{"compound": "α-cristobalite SiO2(101) with 4.9 single silanols per nm²", "system": "C atom (in C2H7Si; bonded to 3 H and Si; one of 2 alike) of the adsorbed product of the step O-SiMe2(NMe2)* → O-SiHMe2* + MeN=CH2 (earlier: SiMe2(NMe2)2 binds at O-H and loses NMe2 as HNMe2), coverage 0.61 per nm²", "method": "PBEsol ΔSCF on r2SCAN+rVV10 geometries", "remark": "not checked against measurements; the product may have lower forms", "C 1s photoemission peak shift on the binding-energy scale, taking C coordinated to 3 H and one Si in vapor-phase SiMe2(NMe2)2 as zero [eV]": 0.29}